DFT results

formula; symmetry; system; functional; remark; result
BaSrHg2P2; P-3m1; -; MS2; -; density of states within about 0.2 eV of the Fermi level 0.500 states/eV per atom
Co3Ga; Cmcm; spins ferromagnetic; HSE06 hybrid DFT; doubtful: the cell isn't fully relaxed; "density of states within about 0.2 eV of the Fermi level 0.302 states/eV per atom; spin polarisation near the Fermi level -21.59 %; largest spin moment on one atom 2.218 μB"